Calculated properties

hexagonal La2O3, carbon incorporated on the oxygen sublattice, spin-polarized, total moment 1 μB at charge state +5 and 0 μB at charge state +4, not the lowest-energy structure but a metastable one at charge state +4 by r2SCAN meta-GGA (remark: one charge is never the lowest (negative U); an unsure charge correction; the host also self-traps holes; such barriers missed their lab check, and real ones can be far lower) → Marcus barrier for hole capture in charge state +4 0.02 eV
baddeleyite-type HfO2, hydrogen interstitial defect complexed with sulfur incorporated on the oxygen sublattice, oxygen site having 3 hafnium neighbours, mean distance 2.08 Å, excess of spin-up over spin-down worth 1 μB at charge 0 and 0 μB at charge -1 by DD-r²SCAN (remark: one charge is never the lowest (negative U); such barriers missed their lab check, and real ones can be far lower) → activation barrier for capture of an electron at charge 0, Marcus model 0.35 eV
alpha-quartz SiO2, vacant oxygen site complexed with aluminum incorporated on the silicon sublattice, spin-polarized, total moment 0 μB at charge state +1 and 1 μB at charge state 0, not the lowest-energy structure but a metastable one at charge state +1 by HSE06 hybrid DFT (remark: it has rearranged away from the named sites; one charge is never the lowest (negative U); other motions may carry the capture; the carrier changes its orbital on the way; one vibration describes it poorly; such barriers missed their lab check, and real ones can be far lower) → activation barrier for capture of an electron at charge +1, Marcus model 0.11 eV
wurtzite GaN, vacant gallium site complexed with germanium incorporated on the gallium sublattice, spin state with total moment 3 μB for defect charge +1 and 2 μB for defect charge 0 by HISS (remark: the spin is unsure; such barriers missed their lab check, and real ones can be far lower) → activation barrier for capture of an electron at charge +1, Marcus model 1.27 eV, classical hole capture barrier at charge 0 from the configuration coordinate diagram 0.20 eV, Marcus barrier for hole capture in charge state 0 0.18 eV